First-principles data

Task: estimate the r2SCAN result for Be2Ru (space group P6_3/mmc, hexagonal).
Answer: DOS near E_F (about ±0.4 eV) 0.608 states/eV per atom

Q: What does r2SCAN give for a neutral Sb vacancy in Sc4SbS2 (space group P21/m) (28-atom cell)?
A: The average nearest-neighbor outward relaxation at the defect site is -0.147 angstrom and the maximum host-atom displacement is 0.358 angstrom.

Q: What does WC give for In2TeS4 (100) (space group I4/m, tetragonal) (3.6-Å-thick slab) (remark: doubtful: it includes the strain energy of another functional's geometry)?
A: The γ_surf is 0.48 J/m².

Q: What does rMS-RPBEl give for double perovskite Ca2CoTeO6 (010) (5.6-Å-thick slab) (remark: doubtful: it includes the strain energy of another functional's geometry)?
A: The γ_surf is 0.95 J/m².

Task: estimate the HSE06 result for Ca4MoW2SeO16 (space group P2, monoclinic).
Answer: theoretical energy gap 5.14 eV

Q: What does r²SCAN+rVV10 give for a Fe-on-W substitution (Fe_W) in TiNbWAl5 (space group P4/mmm, tetragonal) (sublattice concentration 1/4)?
A: The substitutional energy is -0.78 eV.

Task: estimate the rev-vdW-DF2 result for NbSiC2 (100) (space group Pmn2_1, orthorhombic) (9.5-Å-thick slab) (remark: doubtful: it includes the strain energy of another functional's geometry).
Answer: γ_surf 2.10 J/m²

Q: What does SevenNet-0 (machine-learned potential) give for Ca2Pd5PtAl4 (space group Cmmm, orthorhombic)?
A: The heat of formation is -0.89 eV/atom.

Task: estimate the PBEsol+D3 result for BaHOBr (010) (space group Pnma, orthorhombic) (8.6-Å-thick slab).
Answer: E_vac − E_VBM 6.18 eV

Task: estimate the vdW-DF2 result for the (010) surface of YPtAl (space group Pnma) (4.4 Å film).
Answer: DOS near E_F (about ±0.2 eV) 0.789 states/eV per atom

Task: estimate the PBEsol result for a Cr-on-Mn substitution (Cr_Mn) in MnBiVO5 (space group P1, triclinic) (sublattice concentration 1/4).
Answer: net spin magnetic moment per cell 1 Bohr magnetons and maximum site-projected spin moment 3.973 Bohr magnetons

Task: estimate the HSEsol result for Pt2Pd8Bi (100) (space group C2/m, monoclinic) (20.7-Å-thick slab) (remark: doubtful: it includes the strain energy of another functional's geometry).
Answer: γ_surf 2.13 J/m²

Task: estimate the r²SCAN+rVV10 result for a Ni-on-Al substitution (Ni_Al) (site 3 of 3) in FeAl6 (space group Cmcm, orthorhombic) (sublattice concentration 1/24).
Answer: DOS near E_F (about ±0.4 eV) 0.302 states/eV per atom

Q: What does HSE06 give for Hf substituting for Y (8-fold site) in Y3SbO7 (space group Cmcm) (1 in 12)?
A: The length of lattice vector a is 7.486 angstrom, the unit-cell parameter b is 10.49 angstrom, the lattice constant c is 7.396 angstrom, the average distance from the impurity site to the 8 nearest atoms is 2.420 angstrom and the volumetric strain based on volume per atom is 0.536 %.

Task: estimate the r²SCAN+SOC result for a neutral Ge vacancy (site 6 of 7) in Ge13C (space group I-4m2) (28-atom cell).
Answer: DOS near E_F (about ±0.4 eV) 0.202 states/eV per atom

Q: What does r2SCAN give for the (10-10) surface of MgScGa (space group P63/mmc) (8.2 Å film)?
A: The work function is 3.84 eV.